Simulation summary

According to scalar-relativistic r²SCAN, an isolated pair of neutral O and Xe atoms (lowest electronic state found, positive if the Xe end is positive) has a dipole moment μ at an interatomic distance of 0.5 Å of 2.99 D, a dipole moment μ at an interatomic distance of 0.6 Å of 0.92 D, a dipole moment μ at an interatomic distance of 0.7 Å of -4.64 D, a dipole moment μ at an interatomic distance of 0.8 Å of -3.25 D, a dipole moment μ at an interatomic distance of 0.9 Å of -2.19 D and a dipole moment μ at an interatomic distance of 1 Å of -1.31 D. At the r²SCAN ΔSCF on HSE06 geometries level, an added O atom (bonded to 1 H at 0.97 Å and 1 Si at 1.64 Å with an angle of 119°; 0.1 Å into the amorphous SiO2 from the interface) at a Si dangling bond (backed by three Si, a centre of the Pb family) with added OH (charge 0; 0.3 Å into the Si from the interface) in a stack of SiO₂ on (001) silicon (model 3) (remark: atoms' shifts narrowly missed their lab check; one small model of the interface; includes a wider rearrangement of the stack; atoms move off their sites) shows an O 1s BE shift (reference: mean peak position inside the amorphous SiO₂, defect absent) of -1.37 eV.